Calculated properties

methylated amorphous SiO2 (a model of SiOCH), with 2.8 Si-CH3 and 1.4 OH per nm², Co(CO)3(NO) adsorbed, 1.45 nm² cell, gas at 10 Pa by transition-state theory on optB88-vdW//r2SCAN+rVV10 (remark: not checked against measurements; one patch of a glass that a learned potential made; the slab may have a lower form) → log10 of the equilibrium fractional coverage by the intact molecule, ignoring reactions (250 °C) -7.6
yttrium- and gadolinium-doped Pca2_1 Hf$_{0.5}$Zr$_{0.5}$O$_{2}$ with the two dopants on 3.12% and 3.12% of the cation sites respectively and 1.56% of the O sites vacant for charge compensation, stress-free, one quasi-random Hf15Zr15YGdO63 cell, single domain, axis 1 the long one and 3 along the polarization as counted from fluorite by hybrid DFT (HSE06) (remark: not checked against measurements) → elastic constant C11 347 GPa, elastic constant C22 392 GPa, elastic constant C33 390 GPa, elastic constant C23 127 GPa, elastic constant C13 104 GPa, elastic constant C12 136 GPa
α-Al2O3 [R-3c], N on O's site next to a vacancy of Al, charge -3, spin 1/2, about C1 symmetry, nucleus: Al with 5 O at 1.85 to 2.00 Å and 1 N at 1.89 Å, 1.89 Å from the atom with the most spin by hybrid DFT (HSE06) (remark: the isotropic part lacks core polarization) → isotropic ²⁷Al hyperfine coupling a -28.6 MHz, axial ²⁷Al hyperfine coupling b (A∥ = a + 2b) 0.66 MHz
alpha-Si$_{3}$N$_{4}$ [P31c, trigonal], $\mathrm{Cr_{i}}$ by DD-RSH-CAM (remark: a lower state may be missing; a further charge may be stable; this method missed its lab check) → highest stable charge 2 e, lowest stable charge -3 e